First-principles data

| Crystal | Space group | Case | Functional | Result |
|---|---|---|---|---|
| LiMnTe2 | P-3m1 | - | r2SCAN with spin-orbit coupling, self-consistent | self-consistent anisotropy constant K in r2SCAN -1.73 MJ/m³; self-consistent anisotropy energy per magnetic atom in r2SCAN -1.038 meV |
| Li3Mn2NiAs3 | P4/nmm | transition: Néel | PBE force theorem | Curie-Weiss temperature by the force theorem -2454 K; magnon bandwidth by the force theorem 162 meV; magnon speed by the force theorem 39.0 km/s |